Simulation summary

Task: estimate the HSE06+D3 result for AsCl₅ [C2/m] (at 0.5 GPa) (remark: doubtful).
Answer: directional harmonic mean hole mass ⟨1/mh*⟩⁻¹ 1.522 mₑ

Q: What does LAK give for SnPtSSe3 [Pm]?
A: The directional harmonic mean hole mass ⟨1/mh*⟩⁻¹ is 0.508 mₑ.

Task: estimate the LAK result for Cd₃Mg₂S₄Te [R3m].
Answer: directional harmonic mean hole mass ⟨1/mh*⟩⁻¹ 0.507 mₑ

Q: What does r2SCAN+D3(BJ) give for Mo3SSe5 [Cm] (-0.75% biaxial strain in the (001) plane)?
A: The directional harmonic mean hole mass ⟨1/mh*⟩⁻¹ is 0.851 mₑ, the energy difference ΔE with respect to the unstrained lattice is 1.089 meV per atom and the average in-plane stress (tensile positive) is -1.003 GPa.

Q: What does rVV10 give for C₁₀H₄N₂S₂ [P2₁/c] (+2% biaxial strain in the (010) plane)?
A: The directional harmonic mean hole mass ⟨1/mh*⟩⁻¹ is 2.555 mₑ.

Q: What does DFT-r2SCAN give for SnMg₂Ge₂O₈ [C2/m] (remark: doubtful)?
A: The directional harmonic mean hole mass ⟨1/mh*⟩⁻¹ is 2.902 mₑ.

Task: estimate the DFT-r2SCAN result for ZnCd₅STe₅ [Pmm2].
Answer: directional harmonic mean hole mass ⟨1/mh*⟩⁻¹ 0.230 mₑ and median energy of optical excitations 4.771 eV

Q: What does DFT (LDA) give for WY₆S₁₂ [R3̄]?
A: The directional harmonic mean hole mass ⟨1/mh*⟩⁻¹ is 0.571 mₑ.